Computed values

cubic Y₂O₃ [Ia3̄, #206], defect pair of substitutional N on the O site and interstitial H, charge -1, spin 1/2, about C1 symmetry, nucleus: Y with 6 O at 2.24 to 2.39 Å, 3.75 Å from the atom with the most spin | HSE06 (remark: hardly checked against measurements for such a metal; this charge is never the stable one; the orbital term is left out, and may be large; the isotropic part lacks core polarization) | smallest-magnitude principal value of the ⁸⁹Y hyperfine tensor -23.5 MHz | ⁸⁹Y principal hyperfine coupling constant (intermediate in magnitude) -24.7 MHz | largest-magnitude principal component of A(⁸⁹Y) -33.0 MHz